Calculated properties

compound  symmetry  case  functional  hydrogen adatom adsorption energy E_ad at a cationic metal or metalloid site [eV]  energy of adsorption of OH at a metal or metalloid ion site [eV]  adsorption energy of H minus that of OH, both on a metal or metalloid ion [eV]
CaTi2O4  Cmcm  (130) surface, on: cation  r2SCAN+U  -0.07  -1.36  1.29